compound & functional & result \\
\hline
the gas-phase ligand exchange AlF3 + BBr3 → AlBrF2 + BBr2F & ωB97X-D3(BJ) & r_Al–Br (new bond in product 1) 2.21 Å; Mayer bond order between the newly bonded Al and Br atoms in the first product 1.27; q$_{Hirshfeld}$(Al) in product 1 0.71 e; new B–F bond length in the second product 1.31 Å; Mayer bond index for the B-F bond formed in the second product 1.29; Hirshfeld charge on B in the second product 0.20 e \\
the gas-phase protolysis AlF3 + HBr → AlBrF2 + HF & ωB97X-D3(BJ) & r_Al–Br (new bond in product 1) 2.21 Å; Mayer bond order between the newly bonded Al and Br atoms in the first product 1.27; q$_{Hirshfeld}$(Al) in product 1 0.71 e; new H–F bond length in the second product 0.93 Å; Mayer bond index for the H-F bond formed in the second product 0.97 \\